Computed values

| crystal | case | method | remark | result |
|---|---|---|---|---|
| amorphous indium gallium zinc oxide with an atomic ratio of In:Ga:Zn = 1:2:1 | Ga atom (bonded to 5 O; 3.25 Å from the defect) at interstitial H (charge -1; as H on metal; nearest metals Ga at 1.6 Å, Zn at 2.2 Å, Zn at 2.6 Å, Ga at 3.1 Å and Ga at 3.2 Å) | DFT-r2SCAN | such values missed their lab check; a learned potential made the glass; usually not the lowest form at this charge; includes a lasting rearrangement of the glass | quadrupole coupling C_Q of ⁷¹Ga 12.4 MHz; field-gradient asymmetry η 0.33 |
| aqueous [Zr(C3H4O3)(H2O)6]²⁺ | square antiprismatic, singlet, ligand bound by 1 alcohol O and 1 carboxyl O; ligand, in any protonation state: L-lactate | ωB97M-V/SMD//B3LYP-D4 with no outer waters | - | HOMO energy -10.052 eV; LUMO energy (may be a diffuse state) 0.348 eV; continuum solvation energy -1034.4 kJ/mol; dipole moment (about the center of mass) 25.22 D |
| interstitial H in non-crystalline Ga-Zn oxide of metal ratio Ga:Zn = 2:1 | 168-atom sample no. 8 | HSE06 + transition-state theory with r2SCAN prefactors | a learned potential made the glass; the activation energy is too high, to judge by measurements | log10 of the defect's diffusivity in cm²/s (charge +1, at 300 °C) -12.0 |
| MgO | pair made of a substitutional Ga impurity at the Mg site and a vacancy on the O sublattice, charge 0, spin 1/2, about C4v symmetry, nucleus: O with 5 Mg at 2.03 to 2.11 Å and 1 Ga at 2.23 Å, 2.23 Å from the atom with the most spin, mean of 4 alike | DFT-HSE06 | - | net p spin on the atom (in its PAW sphere) 0.028 electrons |
| amorphous Al2O3 between TiN(001) electrodes | Al atom (bonded to 1 N at 1.81 Å and 3 O at 1.81 to 1.84 Å; bonded to the added N; 3.6 Å into the amorphous Al2O3 from the electrode's outer plane) at N on O's site (2.1 Å into the amorphous Al2O3 from the electrode's outer plane) in a stack | r2SCAN ΔSCF | atoms' shifts narrowly missed their lab check; one small model of the interface; the stack has a lower, rebuilt form; the oxide's binding energies are probably too high | core-level Al 2p binding energy (from the Fermi level, calibrated to one measured line) 75.45 eV |
| amorphous Si3N4 surface terminated with 4.3 NH2 and 4.3 NH per nm² | etch step (*N)2(*NH)Si(NH2) + HF(g) + NH3(g) → (*N)(*NH)SiF(NH2) + *NH + NH3(g) (HF breaking the Si-N back bond (to *N), with NH3 as the proton's relay), at the Si that starts bonded to N at 1.71, N at 1.71, N at 1.81 and N at 1.85 Å, whose 1.81 Å bond breaks, 1.16 nm² cell | r2SCAN+rVV10 | this method missed its lab check on barriers; a lower path may exist; a proton is already shared or passed in the adsorbed state; its edge-sharing tetrahedra may be unusually reactive; one patch of a glass that a learned potential made; one site of one small amorphous model; the surface is metastable, as it has a lower form | activation barrier (from the adsorbed state) 2.03 eV |
| an O vacancy with added F near the interface of amorphous HfO2 on monolayer WS2 | 1.1 Å into the amorphous HfO2 from interface 1 | r2SCAN+rVV10 | one site in one model; the defect moves or rebonds away from this site; a lower structure may be missing; not checked against measurements | binding energy (positive if bound) relative to a free F atom (Fermi level at the VBM of monolayer WS2) 4.22 eV; binding energy (positive if bound) relative to a free F atom (Fermi level at mid-gap of monolayer WS2) 5.07 eV; binding energy (positive if bound) relative to a free F atom (Fermi level at the CBM of monolayer WS2) 5.93 eV |
| slab model of the antipolar orthorhombic Pbca HfO2 (210) surface (free-standing, 8 cation layers) | indexed on a 10.0 × 5.2 × 5.0 Å cell, with 3 H2O taken up on each face per 73 Å² cell | PBEsol on r2SCAN+rVV10 geometries | the same calculation in r2SCAN+rVV10 missed its lab check | surface energy (mean of both faces, relative to the crystal and free H2O at 0 K) 0.47 J/m2; energy change from the bare film (per H2O taken up, negative if favorable) -1.798 eV |
| Ba/Hf co-doped CaTiO3 perovskite (6 Ba replacing Ca and 6 Hf replacing Ti per 8 f.u.) | one quasi-random cell, stress-free, space group P1, pseudocubic axes a ≤ b ≤ c | PBEsol on r2SCAN+rVV10 geometries | not checked against measurements | mean Born effective charge of Hf along a 6.00 e; mean Born effective charge of Hf along b 6.02 e; mean Born effective charge of Hf along c 5.79 e; mean Born effective charge of Ti along a 5.88 e; mean Born effective charge of Ti along b 5.83 e; mean Born effective charge of Ti along c 5.20 e |
| amorphous In-Zn-O with In:Zn = 1:5 | O atom (neighbours Zn at 1.95 Å (which has 4 O), Zn at 1.96 Å (4 O), Zn at 2.15 Å (4 O), In at 2.18 Å (6 O); 2.9 Å from the defect) at an O vacancy holding one H (charge +1; as H on metal; the missing O was bonded to 2 In and 2 Zn; nearest metals Zn at 2.0 Å, Zn at 2.0 Å, In at 2.2 Å, In at 2.9 Å and Zn at 3.2 Å) | DFT-r2SCAN | not checked against measurements; a learned potential made the glass; without the cell's charged background, about 0.2 eV higher per unit of positive charge; with the core hole its sign may differ | initial-state O 1s binding-energy shift (relative to its element's mean in the defect-free film) 0.15 eV; initial-state O 1s binding-energy shift (relative to the same atom without the defect) 0.57 eV |
| free-standing (001) slab of monoclinic (P21/c) HfO2 with 6 cation layers | 2×1 cell, bare, doped with 2 Lu for Hf and 1 O vacancy per 53 Å² cell, dopants in the second cation layer | one-shot HSE06 on r2SCAN+rVV10 orbitals and geometries | not checked against measurements; includes a move of the O vacancy to the surface; the k-mesh can miss a band edge; 4f levels left out | ionisation energy (face near the dopants) 7.10 eV; ionisation energy (far face) 8.17 eV; electron affinity (face near the dopants) 2.48 eV; electron affinity (far face) 3.55 eV; calculated band gap (counting any surface states) 4.62 eV |
| reaction Ru(chd)(CO)3* → Ru(chd)(CO)2* + CO* on Ru(10-15) precovered with 5.9 CO per nm² | 1.69 nm² cell, chd: 1,3-cyclohexadiene | harmonic transition-state theory on r2SCAN+rVV10//rev-vdW-DF2 | the same calculation in rev-vdW-DF2 missed its lab check on clean surfaces' barriers; may be too fast, as any rise to the separated fragments isn't counted | log10 of the forward rate constant in s⁻¹ (200 °C) 11.8; log10 of the forward rate constant in s⁻¹ (300 °C) 12.0; log10 of the forward rate constant in s⁻¹ (400 °C) 12.2 |